Computed values

| formula | case | method | remark | result |
|---|---|---|---|---|
| alpha-cristobalite SiO₂ (101) surface, single silanol coverage 4.9 /nm² | reaction O-MoCl4* + Si2H6 → O-MoHCl3* + SiH2(SiH3)Cl (ligand swap with a co-reactant; following O-H* + MoCl5 → O-MoCl4* + HCl; the grafted Mo is bonded to one O of the surface), 1.63 nm² cell | r²SCAN+rVV10 | - | TS distance between the Mo and H atoms that become bonded 1.78 angstrom; TS distance between the Si and Cl atoms that become bonded 2.44 angstrom; R(H-Si) in the transition-state geometry, bond broken 1.67 angstrom; R(Mo-Cl) in the transition-state geometry, bond broken 2.54 angstrom; lower bound on the magnitude of the imaginary frequency at the transition state 137 cm-1 |
| amorphous Si3N4 with 4.3 NH2 and 4.3 NH per nm², carrying the product of Mo(cht)(CO)3 → Mo(cht)(CO)2* + CO | reaction Mo(cht)(CO)2* + H2 → Mo(cht)(CO)(H2)* + CO, 1.16 nm² cell | r²SCAN+rVV10 | one patch of a glass that a learned potential made; the slab has a lower form | Mo–H separation at the saddle point for the bond that forms 2.11 angstrom; Mo–C separation at the saddle point for the bond that breaks 2.58 angstrom; lower bound on the magnitude of the imaginary vibrational frequency at the transition state 291 cm-1 |